Simulation summary

Formula  Symmetry  Theory  Modulus of elasticity in shear [GPa]  Elastic modulus (E) [GPa]
Ba2Hf2Si3O12  #19  DFT-r2SCAN  51  125